{"compound": "Cu2CoSbO5", "space_group": "C2/m", "method": "r2SCAN+U+rVV10", "volume [Å³ per atom]": 12}
{"compound": "Ga3Sr2Si4", "space_group": "#8", "method": "DFT (r2SCAN)", "volume [Å³ per atom]": 23}
{"compound": "CoMg2O4", "space_group": "#91", "method": "hybrid DFT (HSE06)", "net magnetic moment [μB per atom]": 0.0}
{"compound": "Mg3CuSbF5", "space_group": "#4", "method": "r2SCAN+rVV10", "density [g/cm³]": 4.46, "energy above competing phases [meV/atom]": 70, "cohesive energy [eV/atom]": 4.56, "states at Fermi level [per eV per atom]": 0.04}
{"compound": "Fe3CrAs3", "space_group": "#12", "method": "r2SCAN+rVV10", "formation energy [eV per atom]": -0.1}
{"compound": "SnCo3Si", "space_group": "#129", "method": "DFT (r2SCAN)", "volume [Å³ per atom]": 14}
{"compound": "SnAlAsO4", "space_group": "#14", "method": "r2SCAN+rVV10", "volume [Å³ per atom]": 16}
{"compound": "AlAgO2", "space_group": "#157", "method": "DFT (r2SCAN)", "shear modulus [GPa]": 33, "Young's modulus [GPa]": 86}
{"compound": "CuAlO5As", "space_group": "#62", "method": "r2SCAN+U", "calculated band gap [eV]": 2.3}
{"compound": "Na4PbTi3(CN2)8", "space_group": "R-3m", "method": "DFT (r2SCAN)", "formation energy [eV per atom]": -0.5}
{"compound": "Zr2Mn2YLi3N6", "space_group": "#8", "method": "DFT (r2SCAN)", "formation energy [eV per atom]": -1.2}
{"compound": "Ga2Mn3Cr", "space_group": "#99", "method": "DFT-PBEsol", "shear modulus [GPa]": 111, "Young's modulus [GPa]": 282}